DFT results

Crystal; Case; Method; Remark; Transition level below conduction band (+1/-1) [eV]
chlorine-on-oxygen substitutional defect in amorphous indium-gallium-zinc oxide (In:Ga:Zn molar ratio of 1:4:1); at an O site originally bonded to Ga at 1.88 Å, Ga at 1.89 Å, Ga at 2.00 Å; DD-PBE0; "a learned potential made the glass; not checked against measurements; one site in one model; may include the glass's own relaxation; the ion has left its site, so it's more like an interstitial near a neutral vacancy; includes a lasting rearrangement of the glass"; 0.19